DFT results

formula, space group, theory, result
NaPrRuH₆, "F4̄3m, No. 216", PBEsol, density of states within about 0.2 eV of the Fermi level 1.090 states/eV per atom; spin polarisation near the Fermi level 100 %; largest spin moment on one atom 1.909 μB
CoPt₂, "I4/mmm, No. 139", r2SCAN, density of states within about 0.2 eV of the Fermi level 0.707 states/eV per atom; mean Fermi velocity 5.188 10⁵ m/s; spin polarisation near the Fermi level -52.09 %; largest spin moment on one atom 2.195 μB